Simulation summary

Within r2SCAN+rVV10, Lu-doped wurtzite AlN with Lu on 41.7% of cation sites (stress-free, one quasi-random Al28Lu20N48 cell, uniform polarization reversal through the layered hexagonal structure) (remark: not checked against measurements) is found to have an activation barrier for ferroelectric switching of 128.1 meV per formula unit, a ΔE(reversed − initial), same dopant site occupancy of -5.7 meV per formula unit and a spontaneous polarization Ps (half the switched charge along c) of 103.0 μC/cm2. Within DFT (LDA), the polar Pca2₁ phase of HfO2 with 25 cat.% Ce (stress-free, one quasi-random Hf24Ce8O64 cell, uniform polarization reversal through the tetragonal structure) (remark: not checked against measurements; the tetragonal structure is distorted) is found to have an activation barrier for ferroelectric switching of 15.5 meV per formula unit, a ΔE(reversed − initial), same dopant site occupancy of -3.1 meV per formula unit and a spontaneous polarization Ps (half the switched charge along c) of 41.1 μC/cm2. Within DFT-PBEsol, polar orthorhombic (Pca21) Hf0.5Zr0.5O2 with Mg on 3.12% of the cation sites and compensating vacancies on 1.56% of the O sites ((111) film at -3% biaxial strain, one quasi-random Zr16Hf15MgO63 cell, uniform polarization reversal with the polar and spacer layers swapping roles) (remark: not checked against measurements) is found to have an activation barrier for ferroelectric switching of 34.0 meV per formula unit, a ΔE(reversed − initial), same dopant site occupancy of 30.2 meV per formula unit and a spontaneous polarization Ps (half the switched charge along c) of 52.8 μC/cm2. Within DFT-PBEsol, Hf0.5Zr0.5O2 (polar orthorhombic Pca2₁) doped with Sc on 6.25% of the cation sublattice and charge-balanced by vacancies on 1.56% of O sites ((001) film at -1% biaxial strain, one quasi-random Hf15Zr15Sc2O63 cell, uniform polarization reversal with oxygen crossing the cation planes, through Pbcm) (remark: not checked against measurements) is found to have an activation barrier for ferroelectric switching of 147.4 meV per formula unit, a ΔE(reversed − initial), same dopant site occupancy of 2.2 meV per formula unit and a spontaneous polarization Ps (half the switched charge along c) of 66.1 μC/cm2. polar orthorhombic (Pca21) ZrO2 with Y on 12.5% of the cation sites and Ta on 12.5% of the cation sites (stress-free, one quasi-random Zr24Y4Ta4O64 cell, uniform polarization reversal through the tetragonal structure) was studied in DFT-r2SCAN (remark: not checked against measurements), where its activation barrier for ferroelectric switching equals 27.9 meV per formula unit, its ΔE(reversed − initial), same dopant site occupancy equals -1.7 meV per formula unit and its spontaneous polarization Ps (half the switched charge along c) equals 49.7 μC/cm2. Within DFT-r2SCAN, polar orthorhombic (Pca2_1) ZrO2, Al on 3.12% of cation sites, Gd on 3.12% of cation sites, compensating O vacancies on 1.56% of O sites (stress-free, one quasi-random Zr30AlGdO63 cell, uniform polarization reversal with oxygen crossing the cation planes, through Pbcm) (remark: not checked against measurements) is found to have an activation barrier for ferroelectric switching of 128.9 meV per formula unit, a ΔE(reversed − initial), same dopant site occupancy of -0.4 meV per formula unit and a spontaneous polarization Ps (half the switched charge along c) of 71.4 μC/cm2. orthorhombic Pca2₁ HfO2 ((101) film at +1% biaxial strain, lowest unconstrained path found for polarization reversal in 32 formula units) was studied in r2SCAN+rVV10 (remark: not checked against measurements), where its activation barrier for ferroelectric switching equals 66.0 meV per formula unit. wurtzite ZnO with Li on 4.17% of the cation sites and Ga on 4.17% of the cation sites (stress-free, one quasi-random Zn44Li2Ga2O48 cell, lowest unconstrained path found for polarization reversal in 48 formula units) was studied in HSE06 on r2SCAN+rVV10 geometries (remark: not checked against measurements), where its activation barrier for ferroelectric switching equals 51.0 meV per formula unit. polar orthorhombic (Pca21) HfO2 with Al on 6.25% of the cation sites, Y on 6.25% of the cation sites and compensating vacancies on 3.12% of the O sites (stress-free, one quasi-random Hf28Al2Y2O62 cell, uniform polarization reversal with the polar and spacer layers swapping roles) was studied in r2SCAN+rVV10 (remark: not checked against measurements; the polar phase is strongly distorted), where its activation barrier for ferroelectric switching equals 34.8 meV per formula unit, its ΔE(reversed − initial), same dopant site occupancy equals 27.2 meV per formula unit and its spontaneous polarization Ps (half the switched charge along c) equals 33.6 μC/cm2. Within HSE06 on r2SCAN+rVV10 geometries, Hf0.5Zr0.5O2 (polar orthorhombic Pca2₁) doped with Ca on 3.12% of the cation sublattice and charge-balanced by vacancies on 1.56% of O sites ((001) film at -2% biaxial strain, one quasi-random Zr16Hf15CaO63 cell, uniform polarization reversal with the polar and spacer layers swapping roles) (remark: not checked against measurements) is found to have an activation barrier for ferroelectric switching of 55.6 meV per formula unit. Within DFT-r2SCAN, orthorhombic Pca2₁ ZrO2 ((001) film at +3% biaxial strain, lowest unconstrained path found for polarization reversal in 32 formula units) (remark: not checked against measurements; the path passes a structure below both polar states; its saddle is one of uniform reversal) is found to have an activation barrier for ferroelectric switching of 3.2 meV per formula unit. Within r2SCAN+rVV10, La-doped wurtzite Al0.67Sc0.33N with La on 8.33% of cation sites ((0001) film at +1% biaxial strain, one quasi-random Al28Sc16La4N48 cell, lowest unconstrained path found for polarization reversal in 48 formula units) (remark: not checked against measurements) is found to have an activation barrier for ferroelectric switching of 58.8 meV per formula unit. Within r2SCAN+rVV10, B-doped wurtzite GaN with B on 4.17% of cation sites ((0001) film at +2% biaxial strain, one quasi-random Ga46B2N48 cell, lowest unconstrained path found for polarization reversal in 48 formula units) (remark: not checked against measurements) is found to have an activation barrier for ferroelectric switching of 105.6 meV per formula unit. Er-doped wurtzite AlN with Er on 41.7% of cation sites (stress-free, one quasi-random Al28Er20N48 cell, lowest unconstrained path found for polarization reversal in 48 formula units) was studied in DFT-r2SCAN (remark: not checked against measurements), where its activation barrier for ferroelectric switching equals 39.9 meV per formula unit. Within DFT-r2SCAN, orthorhombic Pca2₁ Hf0.25Zr0.75O2 (stress-free, one quasi-random Zr24Hf8O64 cell, uniform polarization reversal through the tetragonal structure) (remark: not checked against measurements) is found to have an activation barrier for ferroelectric switching of 50.5 meV per formula unit and a spontaneous polarization Ps (half the switched charge along c) of 51.8 μC/cm2. Within DFT-PBEsol, Lu-doped wurtzite AlN with Lu on 8.33% of cation sites ((0001) film at -3% biaxial strain, one quasi-random Al44Lu4N48 cell, lowest unconstrained path found for polarization reversal in 48 formula units) (remark: not checked against measurements) is found to have an activation barrier for ferroelectric switching of 83.0 meV per formula unit. wurtzite-type AlN with boron on 16.7% of the cation sites, segregated to every second (0001) plane (stress-free, Al40B8N48 cell, uniform polarization reversal through the layered hexagonal structure) was studied in DFT-PBEsol (remark: not checked against measurements), where its activation barrier for ferroelectric switching equals 287.8 meV per formula unit and its ΔE(reversed − initial), same dopant site occupancy equals -0.2 meV per formula unit. wurtzite-phase AlN (stress-free, uniform polarization reversal through the layered hexagonal structure) was studied in DFT-r2SCAN (remark: not checked against measurements), where its activation barrier for ferroelectric switching equals 234.8 meV per formula unit. Within DFT (LDA), Ga-doped wurtzite Al0.83Sc0.17N with Ga on 33.3% of cation sites (stress-free, one quasi-random Al24Ga16Sc8N48 cell, lowest unconstrained path found for polarization reversal in 48 formula units) (remark: not checked against measurements) is found to have an activation barrier for ferroelectric switching of 93.8 meV per formula unit. polar orthorhombic ZrO2 doped with 6.25% Sc (cation-site basis) with both compensating (1.56%) and uncompensated (1.56%) vacancies on the O sites (stress-free, one quasi-random Zr30Sc2O62 cell, uniform polarization reversal through the tetragonal structure) was studied in DFT-r2SCAN (remark: not checked against measurements), where its activation barrier for ferroelectric switching equals 36.4 meV per formula unit, its ΔE(reversed − initial), same dopant site occupancy equals 12.0 meV per formula unit and its spontaneous polarization Ps (half the switched charge along c) equals 47.8 μC/cm2. Within DFT (LDA), In-doped wurtzite GaN with In on 50% of cation sites (stress-free, one quasi-random Ga24In24N48 cell, lowest unconstrained path found for polarization reversal in 48 formula units) (remark: not checked against measurements) is found to have an activation barrier for ferroelectric switching of 102.8 meV per formula unit. Within HSE06 on r2SCAN+rVV10 geometries, Nb-substituted orthorhombic Pca2_1 ZrO2 (Nb on 12.5% of cation sites) compensated by vacancies on 3.12% of cation sites (stress-free, one quasi-random Zr27Nb4O64 cell, uniform polarization reversal with oxygen crossing the cation planes, through Pbcm) (remark: not checked against measurements) is found to have an activation barrier for ferroelectric switching of 162.9 meV per formula unit. Lu-doped wurtzite AlN with Lu on 33.3% of cation sites ((0001) film at +1% biaxial strain, one quasi-random Al32Lu16N48 cell, uniform polarization reversal through the layered hexagonal structure) was studied in DFT (LDA) (remark: not checked against measurements), where its activation barrier for ferroelectric switching equals 220.9 meV per formula unit, its ΔE(reversed − initial), same dopant site occupancy equals 1.7 meV per formula unit and its spontaneous polarization Ps (half the switched charge along c) equals 102.6 μC/cm2. polar orthorhombic (Pca21) ZrO2 with Y on 6.25% of the cation sites and Nb on 6.25% of the cation sites (stress-free, one quasi-random Zr28Y2Nb2O64 cell, uniform polarization reversal with the polar and spacer layers swapping roles) was studied in HSE06 on r2SCAN+rVV10 geometries (remark: not checked against measurements), where its activation barrier for ferroelectric switching equals 31.0 meV per formula unit. Within DFT-r2SCAN, polar orthorhombic (Pca2_1) Hf0.5Zr0.5O2, La on 6.25% of cation sites, Si on 3.12% of cation sites, compensating O vacancies on 1.56% of O sites (stress-free, one quasi-random Zr15Hf14La2SiO63 cell, lowest unconstrained path found for polarization reversal in 32 formula units) (remark: not checked against measurements) is found to have an activation barrier for ferroelectric switching of 16.5 meV per formula unit. Within HSE06 on r2SCAN+rVV10 geometries, polar orthorhombic (Pca21) HfO2 with Y on 6.25% of the cation sites, Ce on 3.12% of the cation sites and compensating vacancies on 1.56% of the O sites (stress-free, one quasi-random Hf29Y2CeO63 cell, uniform polarization reversal through the tetragonal structure) (remark: not checked against measurements) is found to have an activation barrier for ferroelectric switching of 59.6 meV per formula unit. Within DFT-r2SCAN, N-doped Pca2₁ Hf0.5Zr0.5O2 with N substituting on 3.12% of the anion sublattice and compensating O vacancies on 1.56% of O sites (stress-free, one quasi-random Hf16Zr16O61N2 cell, uniform polarization reversal with the polar and spacer layers swapping roles) (remark: not checked against measurements) is found to have an activation barrier for ferroelectric switching of 63.5 meV per formula unit, a ΔE(reversed − initial), same dopant site occupancy of 33.6 meV per formula unit and a spontaneous polarization Ps (half the switched charge along c) of 49.6 μC/cm2. Within HSE06 on r2SCAN+rVV10 geometries, polar orthorhombic (Pca21) ZrO2 with Ca on 3.12% of the cation sites, compensating vacancies on 1.56% of the O sites and uncompensated vacancies on 1.56% of the O sites (stress-free, one quasi-random Zr31CaO62 cell, lowest unconstrained path found for polarization reversal in 32 formula units) (remark: not checked against measurements; a path that begins at a vacancy wasn't tried) is found to have an activation barrier for ferroelectric switching of 30.1 meV per formula unit. Within DFT (LDA), ZrO2 (polar orthorhombic Pca2₁) doped with Yb on 6.25% of the cation sublattice and charge-balanced by vacancies on 1.56% of O sites (stress-free, one quasi-random Zr30Yb2O63 cell, uniform polarization reversal with oxygen crossing the cation planes, through Pbcm) (remark: not checked against measurements) is found to have an activation barrier for ferroelectric switching of 136.1 meV per formula unit, a ΔE(reversed − initial), same dopant site occupancy of 1.9 meV per formula unit and a spontaneous polarization Ps (half the switched charge along c) of 66.6 μC/cm2. Within DFT-PBEsol, Mg/Sn co-substituted wurtzite AlN with cation-site fractions of 12.5% Mg and 12.5% Sn (stress-free, one quasi-random Al36Mg6Sn6N48 cell, lowest unconstrained path found for polarization reversal in 48 formula units) (remark: not checked against measurements) is found to have an activation barrier for ferroelectric switching of 72.8 meV per formula unit. Within r2SCAN+rVV10, Y-doped wurtzite GaN with Y on 33.3% of cation sites ((0001) film at 0% biaxial strain, one quasi-random Ga32Y16N48 cell, uniform polarization reversal through the layered hexagonal structure) (remark: not checked against measurements) is found to have an activation barrier for ferroelectric switching of 327.4 meV per formula unit and a ΔE(reversed − initial), same dopant site occupancy of 0.2 meV per formula unit. wurtzite AlN with Mg on 8.33% of the cation sites and Zr on 8.33% of the cation sites (stress-free, one quasi-random Al40Mg4Zr4N48 cell, lowest unconstrained path found for polarization reversal in 48 formula units) was studied in DFT (LDA) (remark: not checked against measurements), where its activation barrier for ferroelectric switching equals 81.8 meV per formula unit.